{"formula": "Sc3RuAl2", "sg": "P4/mmm", "case": "Fe substituting for Ru, 1 in 4", "xc": "DFT (r2SCAN)", "substitutional energy [eV]": 1.71}
{"formula": "rhombohedral barium bismuthate", "case": "Al atom occupying a Bi lattice site (site 1 of 2), 1/8 substitution", "xc": "vdW-DF-cx", "remark": "doubtful: it includes the strain energy of another functional's geometry", "substitutional energy [eV]": -3.51}
{"formula": "CuAsSe", "sg": "Pnma", "case": "Si substituting for As, 1 in 8", "xc": "SevenNet-0 (machine-learned potential)", "substitutional energy [eV]": -0.21}
{"formula": "cubic TlHgKTe", "sg": "F4̄3m", "case": "substitutional As on the Te site (As_{Te}), 1 in 8", "xc": "MACE-MPA-0 (machine-learned potential)", "substitutional energy [eV]": 1.49}
{"formula": "hexagonal MoTaSi", "sg": "P6̄2m", "case": "substitutional Re on the Mo site (Re_{Mo}), 1 in 9", "xc": "r2SCAN-L", "remark": "doubtful: it includes the strain energy of another functional's geometry", "substitutional energy [eV]": -0.26}
{"formula": "orthorhombic lanthanum tantalate", "sg": "Cmc2₁", "case": "substitutional Y on the Ta site (Y_{Ta}), 1 in 4", "xc": "hybrid DFT (HSE06)", "remark": "doubtful", "substitutional energy [eV]": 3.18}
{"formula": "enargite-type Cu₃SbS₄", "case": "substitutional Hg on the Cu site (Hg_{Cu}) (site 1 of 2), 1 in 12", "xc": "DFT (r2SCAN)", "substitutional energy [eV]": 0.62}
{"formula": "triclinic GeBiTe₃", "sg": "P1̄", "case": "substitutional Ga on the Ge site (Ga_{Ge}), 1 in 6", "xc": "DFT (LDA)", "remark": "doubtful: it includes the strain energy of another functional's geometry", "substitutional energy [eV]": -0.21}
{"formula": "trigonal Ge₃Si₈C", "sg": "P3m1", "case": "substitutional As on the Si site (As_{Si}) (site 5 of 8), 1 in 32", "xc": "PET-OMAD-S (machine-learned potential)", "substitutional energy [eV]": 0.19}
{"formula": "V2Mn3Al", "sg": "P4/mmm", "case": "Ni substituting for Mn (next to 6 Mn and 8 V), 1 in 12", "xc": "DFT (r2SCAN)", "remark": "doubtful: it includes the strain energy of another functional's geometry", "substitutional energy [eV]": 0.51}
{"formula": "trigonal AlGaAs₂", "sg": "P3m1", "case": "substitutional Cd on the Ga site (Cd_{Ga}) (site 1 of 3), 1 in 12", "xc": "DFT (r2SCAN)", "substitutional energy [eV]": 1.27}
{"formula": "monoclinic wolframite scandium niobate", "case": "substitutional vanadium on the Sc site, 1 in 4", "xc": "optPBE-vdW", "remark": "doubtful: it includes the strain energy of another functional's geometry", "substitutional energy [eV]": 3.80}
{"formula": "Ca2BiS", "sg": "R-3m", "case": "P substituting for S, 1 in 7", "xc": "r2SCAN+D3(BJ)-ATM", "remark": "doubtful: it includes the strain energy of another functional's geometry", "substitutional energy [eV]": 1.67}
{"formula": "tetragonal Al₉NbTi₂", "sg": "I4/mmm", "case": "substitutional Sc on the Ti site (Sc_{Ti}), 1 in 8", "xc": "DFT (r2SCAN)", "substitutional energy [eV]": 0.39}
{"formula": "orthorhombic Fe₂SrOSe₂", "sg": "Pmmn", "case": "substitutional Ba on the Sr site (Ba_{Sr}), 1 in 4", "xc": "DFT (r2SCAN)", "remark": "not the ground state", "substitutional energy [eV]": -0.02}
{"formula": "rhombohedral Ga₄P₃As", "sg": "R3m", "case": "substitutional Si on the Ga site (Si_{Ga}) (site 6 of 8), 1 in 24", "xc": "DFT (r2SCAN)", "substitutional energy [eV]": 1.75}
{"formula": "monoclinic ZnMgSSe", "sg": "Cm", "case": "substitutional Cu on the Zn site (Cu_{Zn}) (site 1 of 3), 1 in 9", "xc": "hybrid DFT (HSE06)", "remark": "doubtful: it includes the strain energy of another functional's geometry", "substitutional energy [eV]": 1.95}
{"formula": "tetragonal Rh₂MnTi₃", "sg": "P4/mmm", "case": "substitutional Mo on the Ti site (Mo_{Ti}) (14-fold site), 1 in 12", "xc": "MS-PBEl", "remark": "doubtful: it includes the strain energy of another functional's geometry", "substitutional energy [eV]": 1.66}
{"formula": "trigonal Cu₄Ca₃Sr", "sg": "P3m1", "case": "substitutional Mg on the Ca site (Mg_{Ca}) (site 3 of 3), 1 in 12", "xc": "DFT (r2SCAN)", "substitutional energy [eV]": 0.56}
{"formula": "tetragonal AcKCl₄", "sg": "P4/mmm", "case": "substitutional Li on the K site (Li_{K}), 1 in 4", "xc": "hybrid DFT (HSE06)", "substitutional energy [eV]": 0.96}
{"formula": "orthorhombic In₂MgSr₈", "sg": "Immm", "case": "substitutional Al on the In site (Al_{In}), 1 in 6", "xc": "MACE-MPA-0 (machine-learned potential)", "substitutional energy [eV]": 0.77}
{"formula": "tetragonal Al₄Cu₂Ag", "sg": "I4mm", "case": "substitutional Zn on the Cu site (Zn_{Cu}) (next to 8 Al and 4 Cu), 1 in 10", "xc": "DFT (LDA)", "remark": "doubtful: it includes the strain energy of another functional's geometry", "substitutional energy [eV]": 0.39}
{"formula": "AlMgNa₂F₇ weberite", "case": "substitutional Cl on the F site (Cl_{F}) (next to 1 Al), 1 in 28", "xc": "DFT (PBEsol)", "substitutional energy [eV]": 2.53}
{"formula": "orthorhombic strontium orthostannate", "sg": "Cmce", "case": "substitutional Te on the Sn site (Te_{Sn}), 1 in 4", "xc": "r2SCAN+D3(BJ)-ATM", "remark": "doubtful: it includes the strain energy of another functional's geometry", "substitutional energy [eV]": 3.68}
{"formula": "Cd2Zn2SeTe3", "sg": "C2", "case": "S substituting for Te (site 1 of 2), 1 in 12", "xc": "r2SCAN+SOC", "remark": "doubtful: it includes the strain energy of another functional's geometry", "substitutional energy [eV]": -0.40}
{"formula": "monoclinic MnSrF₅", "sg": "C2/c", "case": "substitutional Br on the F site (Br_{F}) (site 1 of 3), 1 in 20", "xc": "hybrid DFT (HSE06)", "remark": "not the ground state", "substitutional energy [eV]": 2.93}
{"formula": "cubic InCuAgMg", "sg": "F4̄3m", "case": "substitutional Au on the In site (Au_{In}), 1 in 8", "xc": "TM", "remark": "doubtful: it includes the strain energy of another functional's geometry", "substitutional energy [eV]": -0.37}
{"formula": "rhombohedral TlScK₂Cl₆", "sg": "R3", "case": "substitutional Sr on the K site (Sr_{K}) (site 1 of 2), 1 in 8", "xc": "PET-OMat-S (machine-learned potential)", "substitutional energy [eV]": -1.14}
{"formula": "tetragonal RuMoV", "sg": "P4/nmm", "case": "substitutional Cr on the vanadium site (Cr_{V}), 1 in 8", "xc": "DFT (PBEsol)", "substitutional energy [eV]": 0.86}
{"formula": "hexagonal tricalcium silicate", "sg": "P6₃mc", "case": "substitutional Al on the Si site (Al_{Si}), 1 in 4", "xc": "DFT (r2SCAN)", "remark": "doubtful", "substitutional energy [eV]": 1.98}
{"formula": "MoSi2-type PdTi₂", "case": "substitutional W on the Pd site (W_{Pd}), 1 in 9", "xc": "r2SCAN+D3(BJ)-ATM", "remark": "doubtful", "substitutional energy [eV]": 1.50}
{"formula": "stannite SnHgCu₂Se₄", "case": "substitutional Ta on the Sn site (Ta_{Sn}), 1 in 4", "xc": "r2SCAN+rVV10", "remark": "doubtful: it includes the strain energy of another functional's geometry", "substitutional energy [eV]": -0.02}